DFT results

R$\bar{3}$c TeO$_3$(12$\bar{3}$2) contacted by P6/mmm YSi$_2$(10$\bar{1}$0) by r²SCAN+rVV10 with HSE06 band edges (remark: this method failed a lab check: a barrier's change between two metals on one substrate) → electron barrier -0.270 eV, hole barrier 3.42 eV
SiH/MgAl$_2$S$_4$ vdW heterojunction by r²SCAN+rVV10 → binding energy 8.19 meV/Å², spacing 2.78 Å, interface dipole 0.0299 eV
Au(001) on top of SrO-terminated cubic perovskite-type SrTiO$_3$(001) by r²SCAN+rVV10 with HSE06 band edges → electron barrier 1.85 eV
R$\bar{3}$c Zr$_3$O(0001) with an Im$\bar{3}$m Na(110) overlayer by r²SCAN+rVV10 → work of separation 1.35 J/m², shortest distance across 3.38 Å, contact potential -1.38 eV
MoS$_2$/ZrS$_2$ vdW heterojunction by r²SCAN+rVV10 with HSE06 band edges (remark: this method failed a lab check: barrier for holes) → hole barrier from the lower sheet into the upper -0.745 eV
Fm$\bar{3}$m RbF(100) with a Cmcm TiSi$_2$(010) overlayer by r²SCAN+rVV10 → shortest distance across 1.75 Å, interface dipole 2.57 eV
F$\bar{4}$3m CdSe(111)A/P6$_3$/mmc WSe$_2$(0001) interface by r²SCAN+rVV10 with HSE06 band edges → valence offset (film less substrate) -0.181 eV, conduction offset (film less substrate) -0.206 eV
Cmcm Al2TiO5(010) on P63/mmc MoTe2(0001) by r²SCAN+rVV10 → work of separation 0.353 J/m², shortest distance across 3.10 Å, interface dipole 0.160 eV
R-3 SbI3(0001) on P-3m1 BaMg2Bi2(0001) by r²SCAN+rVV10 with HSE06 band edges → valence offset (film less substrate) -2.63 eV, conduction offset (film less substrate) -1.01 eV
Cu(001) on top of rock salt-type ZrC(110) by r²SCAN+rVV10 → spacing 1.85 Å
La$_2$Ga$_6$Al in P$\bar{3}$m1 by r2SCAN meta-GGA → theoretical band gap 0.00 eV
Fm$\bar{3}$m Al(111) with a P6/mmm YCo$_5$(0001) overlayer by r²SCAN+rVV10 → work of separation 4.77 J/m², shortest distance across 2.45 Å, contact potential 0.448 eV
Fm-3m Pt(110) on I4/mmm La2BiO2(103), fit 3 by r²SCAN+rVV10 → work of separation 2.35 J/m², shortest distance across 2.09 Å, contact potential 1.86 eV
Fm$\bar{3}$m BaSe(100)/P$\bar{3}$m1 SnS$_2$(0001) interface by r²SCAN+rVV10 with HSE06 band edges → valence offset (film less substrate) 1.91 eV, conduction offset (film less substrate) 2.30 eV
P$\bar{4}$2$_1$m BaTe$_3$(001)/Pa$\bar{3}$ PtP$_2$(100) interface by r²SCAN+rVV10 with HSE06 band edges → valence offset (film less substrate) -0.0161 eV, conduction offset (film less substrate) -0.391 eV
Fddd TiSi$_2$(010) with an I4/mcm TiSb$_2$(110) overlayer by r²SCAN+rVV10 → work of separation 2.33 J/m², shortest distance across 2.55 Å, contact potential 0.267 eV
P$\bar{3}$m1 La$_2$O$_2$S(01$\bar{1}$1)/Fd$\bar{3}$m Ge(100) interface, lattice match 2 by r²SCAN+rVV10 with HSE06 band edges → valence offset (film less substrate) -3.03 eV, conduction offset (film less substrate) 0.377 eV
Ti$_6$AlGe in P$\bar{6}$m2 by r2SCAN meta-GGA → energy of formation -0.36 eV per atom
F-43m ZnS(110) on F-43m BN(100), fit 2 by r²SCAN+rVV10 with HSE06 band edges → valence offset (film less substrate) 0.268 eV, conduction offset (film less substrate) -2.12 eV
Pa$\bar{3}$ PtAs$_2$(110)/Fd$\bar{3}$m ZnFe$_2$O$_4$(110) interface, lattice match 2 by r²SCAN+rVV10 with HSE06 band edges → valence offset (film less substrate) 1.45 eV
P$\bar{6}$c2 BaTiSi$_3$O$_9$(0001) with a P$\bar{4}$m2 InGaSb$_2$(100) [zincblende (110)] overlayer by r²SCAN+rVV10 → shortest distance across 1.83 Å, interface dipole -0.141 eV
Rh(111) on top of Sr-terminated orthorhombic perovskite-type SrHfO$_3$(101) by r²SCAN+rVV10 (remark: this method failed a lab check: a work of adhesion's change between two substrates) → work of separation 1.14 J/m², work of adhesion (at most twice the metal's surface energy) 1.14 J/m², contact angle 125 degrees
Cmcm DyCl$_3$(010)/F$\bar{4}$3m AlSb(111)B interface by r²SCAN+rVV10 with HSE06 band edges (remark: 4f levels left out) → valence offset (film less substrate) -2.89 eV, conduction offset (film less substrate) 0.339 eV
P42/mnm SnO2(101) on Pbcm PbO(100) by r²SCAN+rVV10 → work of separation 0.453 J/m², shortest distance across 3.03 Å, interface dipole 0.773 eV